Computed values

1. LaY3O6 (R3), neutral Li interstitial, 30-atom cell, from the pure elements: DFT (r2SCAN) formation energy 1.60 eV
2. montroydite (mercury oxide) (Pnma), Hg-site Fe, 1 in 16: PBEsol+DMFT long-time d-shell moment in the paramagnet (maximum over sites) 4.713 μB, maximum equal-time d-shell moment 4.742 μB